Computed values

crystal & space group & system & method & remark & electron band mass [m_0] \\
\hline
SnSeS & P1 & - & PBE+D3(BJ) & doubtful & 0.32 \\
ScGaN$_2$ & P3m1 & under biaxial strain of +3% in the (11-20) plane & GLLB-SC & - & 0.22 \\